First-principles data

[r2SCAN+rVV10 on rev-vdW-DF2 geometries] bare α-Al2O3(1-102), ordered monolayer of the amine C8H19N (R-NH2 → RNH2*, R = octyl), 4.11 molecules per nm², 1 per cell (remark: not checked against measurements): SAM formation energy per molecule vs the unfunctionalized surface and gas-phase precursor (negative if exothermic) = -2.49 eV
[rev-vdW-DF2] uncoated TiN(100) substrate, ordered monolayer of the phosphonic acid C6H6F9O3P (R-PO(OH)2 → RPO3H* + ½ H2, R = 1H,1H,2H,2H-perfluorohexyl), 2.8 molecules per square nanometre, with 1 in the computational cell (remark: not checked against measurements): SAM formation energy per molecule vs the unfunctionalized surface and gas-phase precursor (negative if exothermic) = -3.11 eV, areal reaction energy ΔE/A (uncoated surface and gas as reference, ΔE < 0 favorable) = -8.7 eV/nm², Φ_bare = 3.19 eV
[rev-vdW-DF2] pristine m-ZrO2(-111), ordered monolayer of the amine C10H6F17N (R-NH2 → RNH2*, R = 1H,1H,2H,2H-perfluorodecyl), 3.38 molecules per square nanometre, with 3 in the computational cell (remark: not checked against measurements): SAM formation energy per molecule vs the unfunctionalized surface and gas-phase precursor (negative if exothermic) = -1.72 eV, areal reaction energy ΔE/A (uncoated surface and gas as reference, ΔE < 0 favorable) = -5.8 eV/nm²
[r2SCAN+rVV10 on rev-vdW-DF2 geometries] hydroxylated (0001) surface of α-quartz SiO2 (geminal silanols, 9.7 OH/nm²), ordered monolayer of the silanetriol C11H27NO3Si (O-H* + R-Si(OH)3 → O-Si(OH)2R* + H2O, R = 11-aminoundecyl), 4.87 molecules per square nanometre, with 1 in the computational cell (remark: not checked against measurements; the silanes aren't cross-linked; includes a rearrangement of the surface): SAM formation energy per molecule vs the unfunctionalized surface and gas-phase precursor (negative if exothermic) = -1.51 eV
[r2SCAN+rVV10 on rev-vdW-DF2 geometries] uncoated RuAl(110) substrate, ordered monolayer of the thiol C8H18S (R-SH → RS* + ½ H2, R = octyl), 3.19 molecules per square nanometre, with 2 in the computational cell (remark: not checked against measurements; r2SCAN+rVV10's magnetism here may be an artefact): SAM formation energy per molecule vs the unfunctionalized surface and gas-phase precursor (negative if exothermic) = -2.88 eV, Φ_bare = 4.82 eV
[optB88-vdW on rev-vdW-DF2 geometries] bare tetragonal SrTiO3(001), SrO-ended, ordered monolayer of the phosphonic acid C18H39O3P (R-PO(OH)2 → RPO3H* + H*, R = octadecyl, H* on a surface anion), 2.2 molecules per square nanometre, with 2 in the computational cell (remark: not checked against measurements; protons moved, so the layer isn't quite the equation's product; includes a rearrangement of the surface): SAM formation energy per molecule vs the unfunctionalized surface and gas-phase precursor (negative if exothermic) = -5.39 eV
[BEEF-vdW on rev-vdW-DF2 geometries] clean Ti(0001) single-crystal surface, ordered monolayer of the amine C4H11N (R-NH2 → RNH2*, R = butyl), 3.85 molecules per square nanometre, with 2 in the computational cell (remark: not checked against measurements; r2SCAN+rVV10's magnetism here may be an artefact; without spin, though the layer may be magnetic): SAM formation energy per molecule vs the unfunctionalized surface and gas-phase precursor (negative if exothermic) = -1.09 eV
[r2SCAN+rVV10 on rev-vdW-DF2 geometries] unpassivated (110) face of rutile-structured TiO2, ordered monolayer of the carboxylic acid C5H10O2 (R-COOH → RCOO* + H*, R = butyl, H* on a surface anion), 2.61 molecules per square nanometre, with 1 in the computational cell (remark: not checked against measurements; sensitive to the slab's thickness): SAM formation energy per molecule vs the unfunctionalized surface and gas-phase precursor (negative if exothermic) = -2.32 eV
[rev-vdW-DF2] bare wurtzite ZnO(10-10), ordered monolayer of the carboxylic acid C7HF5O2 (R-COOH → RCOO* + H*, R = pentafluorophenyl, H* on a surface anion), 2.98 molecules per nm², 1 per cell (remark: not checked against measurements): SAM formation energy per molecule vs the unfunctionalized surface and gas-phase precursor (negative if exothermic) = -2.73 eV, areal reaction energy ΔE/A (uncoated surface and gas as reference, ΔE < 0 favorable) = -8.1 eV/nm²
[rev-vdW-DF2] uncoated GaN(10-10) substrate, ordered monolayer of the alcohol C4H10O (R-OH → RO* + H*, R = butyl, H* on a surface anion), 2.43 molecules per square nanometre, with 2 in the computational cell (remark: not checked against measurements): SAM formation energy per molecule vs the unfunctionalized surface and gas-phase precursor (negative if exothermic) = -2.65 eV, areal reaction energy ΔE/A (uncoated surface and gas as reference, ΔE < 0 favorable) = -6.5 eV/nm²
[rev-vdW-DF2] uncoated MgO(100) substrate, ordered monolayer of the carboxylic acid C11H5F17O2 (R-COOH → RCOO* + H*, R = 1H,1H,2H,2H-perfluorodecyl, H* on a surface anion), 3.79 molecules per square nanometre, with 2 in the computational cell (remark: not checked against measurements): SAM formation energy per molecule vs the unfunctionalized surface and gas-phase precursor (negative if exothermic) = -2.00 eV, areal reaction energy ΔE/A (uncoated surface and gas as reference, ΔE < 0 favorable) = -7.6 eV/nm²
[BEEF-vdW on rev-vdW-DF2 geometries] clean Co(0001) single-crystal surface, ordered monolayer of the phosphonic acid C12H24F3O3P (R-PO(OH)2 → RPO3H* + ½ H2, R = 12,12,12-trifluorododecyl), 4.76 molecules per square nanometre, with 1 in the computational cell (remark: not checked against measurements): SAM formation energy per molecule vs the unfunctionalized surface and gas-phase precursor (negative if exothermic) = -1.77 eV, Φ_bare = 5.13 eV
[optB88-vdW on rev-vdW-DF2 geometries] clean Ag(111) single-crystal surface, ordered monolayer of the thiol C11H25NS (R-SH → RS* + ½ H2, R = 11-aminoundecyl), 3.97 molecules per square nanometre, with 2 in the computational cell (remark: not checked against measurements; without the metal adatoms that real thiolates bind): SAM formation energy per molecule vs the unfunctionalized surface and gas-phase precursor (negative if exothermic) = -2.07 eV
[optB88-vdW on rev-vdW-DF2 geometries] uncoated AlN(10-10) substrate, ordered monolayer of the carboxylic acid C12H24O3 (R-COOH → RCOO* + H*, R = 11-hydroxyundecyl, H* on a surface anion), 2.59 molecules per square nanometre, with 2 in the computational cell (remark: not checked against measurements): SAM formation energy per molecule vs the unfunctionalized surface and gas-phase precursor (negative if exothermic) = -5.90 eV
[rev-vdW-DF2] bare Ir(111), ordered monolayer of the phosphonic acid C6H7O3P (R-PO(OH)2 → RPO3* + H2, R = phenyl), 3.93 molecules per nm², 2 per cell (remark: not checked against measurements; a thicker slab probably binds a little more strongly): SAM formation energy per molecule vs the unfunctionalized surface and gas-phase precursor (negative if exothermic) = -1.22 eV, areal reaction energy ΔE/A (uncoated surface and gas as reference, ΔE < 0 favorable) = -4.8 eV/nm²
[rev-vdW-DF2] clean Ru(0001) single-crystal surface, ordered monolayer of the carboxylic acid C7HF5O2 (R-COOH → RCOO* + ½ H2, R = pentafluorophenyl), 2.65 molecules per square nanometre, with 1 in the computational cell (remark: not checked against measurements): SAM formation energy per molecule vs the unfunctionalized surface and gas-phase precursor (negative if exothermic) = -1.69 eV, areal reaction energy ΔE/A (uncoated surface and gas as reference, ΔE < 0 favorable) = -4.5 eV/nm², Φ_bare = 5.33 eV
[rev-vdW-DF2] bare Ni(111), ordered monolayer of the phosphonic acid C12H27O3P (R-PO(OH)2 → RPO3* + H2, R = dodecyl), 3.85 molecules per nm², 1 per cell (remark: not checked against measurements): SAM formation energy per molecule vs the unfunctionalized surface and gas-phase precursor (negative if exothermic) = -1.30 eV, areal reaction energy ΔE/A (uncoated surface and gas as reference, ΔE < 0 favorable) = -5.0 eV/nm², Φ_bare = 5.37 eV
[BEEF-vdW on rev-vdW-DF2 geometries] unpassivated (110) face of rutile-structured SnO2, ordered monolayer of the carboxylic acid C12H24O3 (R-COOH → RCOO* + H*, R = 11-hydroxyundecyl, H* on a surface anion), 3.11 molecules per square nanometre, with 2 in the computational cell (remark: not checked against measurements; sensitive to the slab's thickness): SAM formation energy per molecule vs the unfunctionalized surface and gas-phase precursor (negative if exothermic) = -2.72 eV
[r2SCAN+rVV10 on rev-vdW-DF2 geometries] clean Au(111) single-crystal surface, ordered monolayer of the phosphonic acid C11H23O3P (R-PO(OH)2 → RPO3H* + ½ H2, R = undec-10-enyl), 3.92 molecules per square nanometre, with 2 in the computational cell (remark: not checked against measurements; without the herringbone reconstruction): SAM formation energy per molecule vs the unfunctionalized surface and gas-phase precursor (negative if exothermic) = -1.35 eV, Φ_bare = 5.30 eV
[r2SCAN+rVV10 on rev-vdW-DF2 geometries] uncoated NiAl(110) substrate, ordered monolayer of the carboxylic acid C12H22O2 (R-COOH → RCOO* + ½ H2, R = undec-10-enyl), 4.33 molecules per square nanometre, with 1 in the computational cell (remark: not checked against measurements): SAM formation energy per molecule vs the unfunctionalized surface and gas-phase precursor (negative if exothermic) = -2.34 eV, Φ_bare = 4.90 eV
[optB88-vdW on rev-vdW-DF2 geometries] clean β-Ga2O3(010), ordered monolayer of the amine C6H7N (R-NH2 → RNH2*, R = phenyl), 2.91 molecules per square nanometre, with 2 in the computational cell (remark: not checked against measurements; the uncoated surface has a lower, rebuilt form): SAM formation energy per molecule vs the unfunctionalized surface and gas-phase precursor (negative if exothermic) = -1.95 eV
[r2SCAN+rVV10 on rev-vdW-DF2 geometries] bare Re(0001), ordered monolayer of the thiol C4H10S (R-SH → RS* + ½ H2, R = butyl), 5.08 molecules per nm², 1 per cell (remark: not checked against measurements): SAM formation energy per molecule vs the unfunctionalized surface and gas-phase precursor (negative if exothermic) = -2.34 eV, Φ_bare = 5.16 eV
[r2SCAN+rVV10 on rev-vdW-DF2 geometries] clean h-La2O3(0001) surface, ordered monolayer of the alcohol C4H10O (R-OH → RO* + H*, R = butyl, H* on a surface anion), 2.99 molecules per square nanometre, with 2 in the computational cell (remark: not checked against measurements; includes a rearrangement of the surface): SAM formation energy per molecule vs the unfunctionalized surface and gas-phase precursor (negative if exothermic) = -1.59 eV
[BEEF-vdW on rev-vdW-DF2 geometries] bare Cu(100), ordered monolayer of the phosphonic acid C6H2F5O3P (R-PO(OH)2 → RPO3H* + ½ H2, R = pentafluorophenyl), 2.63 molecules per nm², 1 per cell (remark: not checked against measurements): SAM formation energy per molecule vs the unfunctionalized surface and gas-phase precursor (negative if exothermic) = -1.38 eV, Φ_bare = 4.74 eV